DFT results

ordered Sc₀.₅Al₀.₅N in P4̄m2 was studied in GW (G0W0@PBE), where its theoretical band gap E_g equals 3.11 eV.